harmonic transition-state theory on rev-vdW-DF2 run on the reaction H2O* → OH* + H* on Rh(111) precovered with 7.0 Cl per nm², 1.01 nm² cell (remark: this method missed its lab check on clean surfaces' barriers) finished: log10 of the forward rate constant in s⁻¹ at 200 °C = -0.7, log10 of the forward rate constant in s⁻¹ at 300 °C = 1.8, log10 of the forward rate constant in s⁻¹ at 400 °C = 3.5, log₁₀(k_−1/s⁻¹), reverse step, per site with θ = 1 for each reacting adsorbate, T = 300 °C = 9.6, log10 of the reactive sticking coefficient at 300 °C, neglecting site blocking by the layer = -9.9
harmonic transition-state theory on rev-vdW-DF2 run on the reaction Al(MeCp)(CH3)2* → Al(CH3)2* + (MeCp)* on Al/Sc-terminated Al3Sc(111) (remark: this method missed its lab check on barriers) finished: log10 of the forward rate constant in s⁻¹ at 200 °C = 11.9, log10 of the forward rate constant in s⁻¹ at 300 °C = 12.0, log10 of the forward rate constant in s⁻¹ at 400 °C = 12.2, log₁₀(k_−1/s⁻¹), reverse step, per site with θ = 1 for each reacting adsorbate, T = 300 °C = 4.0, log10 of the reactive sticking probability at 300 °C = 0.0
harmonic transition-state theory on r2SCAN+rVV10//rev-vdW-DF2 run on reaction Ru(PhEt)(chd)* → Ru(chd)* + PhEt* on Ru(0001) precovered with 5.0 H per nm², 1.59 nm² cell, PhEt: ethylbenzene, chd: 1,3-cyclohexadiene (remark: the same calculation in rev-vdW-DF2 missed its lab check on clean surfaces' barriers; the search may have missed a lower arrangement of the layer; the path may rise further; only an estimate, as no saddle converged; may be too fast, as any rise to the separated fragments isn't counted) finished: log10 of the forward rate constant in s⁻¹ at 200 °C = 2.6, log10 of the forward rate constant in s⁻¹ at 300 °C = 4.3, log10 of the forward rate constant in s⁻¹ at 400 °C = 5.5
harmonic transition-state theory on RPBE//rev-vdW-DF2 run on reaction Ir(C2H4)2(acac)* → Ir(CH3C(O)CC(CH3)O)(C2H4)2* + H* on Ir(111), acac: acetylacetonate (remark: it probably has a faster way to split; the reactant is unbound in this method, so this means little) finished: log10 of the forward rate constant in s⁻¹ at 200 °C = 9.4, log10 of the forward rate constant in s⁻¹ at 300 °C = 10.3, log10 of the forward rate constant in s⁻¹ at 400 °C = 10.9
harmonic transition-state theory on optB88-vdW//rev-vdW-DF2 run on SiHCl2* dissociation to SiCl2* + H* at the (110) surface of molybdenum (remark: the same calculation in rev-vdW-DF2 missed its lab check on barriers; further bonds break past the saddle) finished: log10 of the forward rate constant in s⁻¹ at 200 °C = 12.5, log10 of the forward rate constant in s⁻¹ at 300 °C = 12.7, log10 of the forward rate constant in s⁻¹ at 400 °C = 12.8, log₁₀(k_−1/s⁻¹), reverse step, per site with θ = 1 for each reacting adsorbate, T = 300 °C = 10.8
harmonic transition-state theory on rev-vdW-DF2 run on reaction CN* → C* + N* on N/Ti-terminated TiN(100) (remark: this method missed its lab check on barriers; a much lower path may exist) finished: log10 of the forward rate constant in s⁻¹ at 200 °C = -24.1, log10 of the forward rate constant in s⁻¹ at 300 °C = -17.8, log10 of the forward rate constant in s⁻¹ at 400 °C = -13.3, log₁₀(k_−1/s⁻¹), reverse step, per site with θ = 1 for each reacting adsorbate, T = 300 °C = 6.5
harmonic transition-state theory on RPBE//rev-vdW-DF2 run on step TaI5* + Al* → TaI4* + AlI* on Al3Ta(110) with Al termination (remark: close to its periodic image, so may depend on the cell's size) finished: 200 °C forward rate constant per site at unit coverages, log10(k/s⁻¹) = 10.5, 300 °C forward rate constant per site at unit coverages, log10(k/s⁻¹) = 10.8, 400 °C forward rate constant per site at unit coverages, log10(k/s⁻¹) = 11.1